At the DFT (r2SCAN) level, MnCa16Si7O32 [P1] shows a shear modulus of 53 GPa and a Young's modulus of 137 GPa.
At the hybrid DFT (HSE06) level, La2Hf2O7 [P21] shows a net moment of 0.00 μB per atom.
According to DFT (r2SCAN), Pt2Ta [Cmcm] has an energy of formation of -0.82 eV per atom.
According to HSE06 with spin-orbit coupling where it matters, at 300 K, Zn2CdTe3 [Cc] has a density-of-states mass of the holes in HSE06 of 0.69 mₑ.
Experimentally, LaTe (Fm-3m) has a formation enthalpy of -279.2 kJ/mol (298 K, Knudsen effusion mass spectrometry). At the r²SCAN+rVV10 level, NaCl-type lanthanum monotelluride shows an energy of formation of -1.84 eV per atom.
According to DFT (r2SCAN), SnRh3B [I4/mcm] (rich: B) has a surface energy of the lowest termination of the easiest face at the B-rich limit of 1.15 J/m² and a work function of the lowest termination of the easiest face where B is richest of 4.34 eV.
At the DFT (r2SCAN) level, ZnZr3O [Cmcm] shows a net moment of 0.00 μB per atom.
At the r²SCAN+U+rVV10 level, PbCuF6 [P-1] shows a largest atomic moment of 0.82 μB, a magnetisation of 0.00 T and a lead of parallel spins over the best other order of -1 meV per magnetic atom.
At the DFT (r2SCAN) level, the (101) surface of Zn15SnGe16As8P24 [P1] (remark: may be polar) shows a surface energy of 0.79 J/m².
According to DFT (r2SCAN), Ga2Zn3Se6 [C2] has a shear modulus of 28 GPa and a Young's modulus of 70 GPa.
According to a hydrogen-like model (on r²SCAN+rVV10's band mass), the Cd interstitial in ordered Mg0.5Hg0.5Te [R3m] (remark: a hydrogen-like estimate) has a defect's donor level, below the conduction-band bottom of 0.01 eV and a defect's deepest level, from the nearer band edge of 0.03 eV.
At the hybrid DFT (HSE06) level, TlCr3O8 [C2/m] shows an energy of formation of -1.58 eV per atom.
At the DFT (r2SCAN) level, a (01-12)-oriented surface of Zn2GdLiGe2 [P-3m1] shows a work function of 4.01 eV.
According to DFT (r2SCAN), ErNiAl4 [Cmcm] has an energy of formation of -0.58 eV per atom.
According to r²SCAN+U, the (10-1) surface of CoO2 [C2/m] (remark: with the H2O split) has an adsorption energy of H2O on a metal or metalloid ion of -1.48 eV and an adsorption energy of CO on a metal or metalloid ion less that of H2O of 0.61 eV.
According to DFT (r2SCAN), La3SbO7 [Cmcm] has a net moment of 0.00 μB per atom.
At the DFT (r2SCAN) level, Ag8Mg3Ga4WF28 [P1] shows a calculated least direct gap of 0.22 eV.
According to r²SCANh, Cu8In7VSe8S8 [C2] has a volume of 22.5 Å³ per atom.
At the r²SCAN+rVV10 level, a (111)-oriented surface of aluminum arsenite [Pnma] (remark: from the mean of two faces 0.8 eV apart) shows a semilocal ionisation energy of 5.84 eV and a semilocal electron affinity of 1.74 eV.
At the DFT (r2SCAN) level, AlCr3B4 [Pmmm] shows a shear modulus of 194 GPa and a Young's modulus of 451 GPa.
At the r²SCAN+rVV10 level, NiSn3Ge8Te12 [P1] shows an energy of formation of -0.06 eV per atom.
According to DFT (r2SCAN), a (001)-oriented surface of Nb3Si [I-4] has a work function of 4.26 eV.
Measurements on BN (cubic, F-43m) find an electron affinity of -0.3 eV. According to band alignment in G0W0 (on r²SCAN's bands), a (110)-oriented surface of c-boron nitride (remark: about 0.6 eV less on a face of like energy) has an ionisation energy by G0W0 at the most stable face of 8.64 eV and an electron affinity by G0W0 at the most stable face of 2.03 eV.
At the DFT (r2SCAN) level, a neutral N vacancy in ScTi2N3 [C2/m] shows a change of the net moment by a vacancy of 0.00 μB.